{"formula": "Mg2GaWO(OH)5Se2", "sg": "Pm", "xc": "r2SCAN+rVV10", "density [g/cm³]": 5.13, "energy above competing phases [meV/atom]": 54, "cohesive energy [eV/atom]": 4.49}
{"formula": "mercury cadmium zinc antimonide HgCd₂ZnSb₄", "sg": "P2₁, No. 4", "xc": "r2SCAN meta-GGA", "density [g/cm³]": 7.20, "energy above competing phases [meV/atom]": 37, "cohesive energy [eV/atom]": 1.84}
{"formula": "CdTe2", "sg": "Pnnm", "xc": "r2SCAN+rVV10", "density [g/cm³]": 6.41, "energy above competing phases [meV/atom]": 82, "cohesive energy [eV/atom]": 2.37}
{"formula": "potassium copper oxide K₅Cu₃O₄", "sg": "P2₁, No. 4", "xc": "r2SCAN+U", "density [g/cm³]": 3.05, "energy above competing phases [meV/atom]": 19}
{"formula": "SmFeO3", "sg": "R3c", "xc": "r2SCAN+U", "density [g/cm³]": 7.21, "energy above competing phases [meV/atom]": 40, "expt.": "SmFeO3 (orthorhombic, Pnma): density = 7.26 g/cm³"}
{"formula": "ScMo2SiS7", "sg": "P312", "xc": "r2SCAN meta-GGA", "density [g/cm³]": 3.45, "cohesive energy [eV/atom]": 4.85}
{"formula": "SnCa₂SiO₄I₂", "sg": "P1̄, No. 2", "xc": "r2SCAN+rVV10", "density [g/cm³]": 4.20, "energy above competing phases [meV/atom]": 31, "cohesive energy [eV/atom]": 5.19}
{"formula": "BaGe₂Se₅", "sg": "Fd3̄m, No. 227", "xc": "r2SCAN+rVV10", "density [g/cm³]": 4.70, "energy above competing phases [meV/atom]": 18, "cohesive energy [eV/atom]": 3.84}
{"formula": "LaBN₂", "sg": "Cmc2₁, No. 36", "xc": "r2SCAN+rVV10", "density [g/cm³]": 5.54, "energy above competing phases [meV/atom]": 63, "cohesive energy [eV/atom]": 6.59}
{"formula": "CuMg5O6", "sg": "C2/m", "xc": "r2SCAN+U", "density [g/cm³]": 4.15, "energy above competing phases [meV/atom]": 18}
{"formula": "cesium barium antimonide Cs₂BaSb", "sg": "F4̄3m, No. 216", "xc": "r2SCAN meta-GGA", "density [g/cm³]": 5.03, "energy above competing phases [meV/atom]": 349, "cohesive energy [eV/atom]": 1.90, "states at Fermi level [per eV per atom]": 0.76}
{"formula": "indium aluminum nitride InAl₃N₄", "sg": "P4̄3m, No. 215", "xc": "r2SCAN meta-GGA", "density [g/cm³]": 4.52, "energy above competing phases [meV/atom]": 81, "cohesive energy [eV/atom]": 5.21}
{"formula": "HfCrAsO₆", "sg": "P3̄1c, No. 163", "xc": "r2SCAN+U", "density [g/cm³]": 7.11, "energy above competing phases [meV/atom]": 16}
{"formula": "yttrium nitride Y₆N₅", "sg": "C2/m, No. 12", "xc": "r2SCAN meta-GGA", "density [g/cm³]": 5.61, "energy above competing phases [meV/atom]": 10, "cohesive energy [eV/atom]": 6.20, "states at Fermi level [per eV per atom]": 0.19}
{"formula": "barium monofluorophosphate", "sg": "Pnma, No. 62", "xc": "r2SCAN meta-GGA", "density [g/cm³]": 4.32, "energy above competing phases [meV/atom]": -17, "cohesive energy [eV/atom]": 5.57}
{"formula": "titanium vanadium oxide TiV₅O₈", "sg": "Cm, No. 8", "xc": "r2SCAN+U", "density [g/cm³]": 4.67, "energy above competing phases [meV/atom]": 37}